Q: What does rev-vdW-DF2 give for the reaction SiHCl3* → SiHCl2* + Cl* on Co/Si-terminated CoSi(100) precovered with 3.4 CH2CHCH2 per nm² (1.17 nm² cell) (remark: this method missed its lab check on clean surfaces' barriers; the barrier may be too high, as the path starts above the reactants' lowest state; the layer rearranges into a higher form than its reference, and a lower one may exist; the barrier may be too low, as DFT didn't follow the whole path)?
A: The saddle-point energy with respect to the gaseous reactant is -0.14 eV and the transition-state destabilisation relative to the clean surface, both energies referenced to the gas (positive = less stable) is 0.93 eV.

Q: What does r2SCAN meta-GGA give for an O atom (bonded to 4 Zn at 1.94 to 1.97 Å) in amorphous GaZnO_x (Ga/Zn = 1/5) (no defects, quench #3) (remark: such values missed their lab check; a learned potential made the glass)?
A: The ¹⁷O quadrupole coupling constant (C_Q) is 1.71 MHz and the EFG asymmetry parameter η is 0.71.

Q: What does r2SCAN meta-GGA give for ruthenium (Ru) (Fm-3m) (under uniaxial tension along [211], all other stress components relaxed) (remark: past the first instability in r2SCAN)?
A: The minimum Ru–Ru distance at maximum stress among atoms that are neighbors in the unstrained crystal is 2.58 Å and the longest Ru–Ru bond length at peak stress (bonds as defined in the unstrained crystal) is 3.04 Å.

Q: What does G0W0@ωB97X-D3(BJ)//ωB97X-D3(BJ) give for gaseous Ti(OtBu) (name: (tert-butoxo)titanium) (remark: not checked against measurements; a ground state's spin is unsure)?
A: The ionisation energy of occupied level 7, counted from the highest, degenerate levels grouped is 13.4 eV, the ionisation energy of occupied level 8, counted from the highest, degenerate levels grouped is 14.1 eV, the ionisation energy of occupied level 9, counted from the highest, degenerate levels grouped is 15.5 eV, the ionisation energy of occupied level 10, counted from the highest, degenerate levels grouped is 16.0 eV, the ionisation energy of occupied level 11, counted from the highest, degenerate levels grouped is 18.4 eV and the ionisation energy of occupied level 12, counted from the highest, degenerate levels grouped is 22.5 eV.